First-principles data

GGA-PBEsol predicts that BaMoO₈SrW [I4̄, No. 82] has a transverse speed of sound in a polycrystal of 2.243 km/s and an elastic Debye temperature of 300.1 K.

BEEF-vdW predicts that Mg₄Se₃Te [R3m, No. 160] (remark: without LO-TO splitting) has a top optical phonon of 319 cm⁻¹.

r²SCAN gives O₄SiSn [Cmmm, No. 65] (under +3% shear between [001] and [010]) a mean distance to the nearest neighbour of 1.825 Å, a shortest distance from Si to its first shell of neighbours of 1.753 Å and a longest distance from Si to its first shell of neighbours of 1.891 Å.

r²SCAN gives In5GaAs6 [P31m] a volume of 27.4 Å³ per atom.

GGA-PBEsol gives O₅SeTi₆ [P6̄2m, No. 189] (under biaxial strain of +2% in the (101̄0) plane) (remark: without LO-TO splitting) a top optical phonon of 458 cm⁻¹.

PET-OMat-S+D3(BJ) (machine-learned potential) predicts that Ga₂STe [R3m, No. 160] has a shear modulus (Hill average) of 16.02 GPa, a Young's modulus (Hill average) of 40.48 GPa, an elastic constant C11 of 80.92 GPa, an elastic constant C12 of 21.60 GPa, an elastic constant C13 of 9.67 GPa and an elastic constant C33 of 36.09 GPa.

LDA gives Br₄GeNa₂ [Cmmm, No. 65] a volume of 26.9 Å³ per atom.

LDA gives BrCsH₂Sn [Cm, No. 8] an energy of formation of -0.61 eV per atom.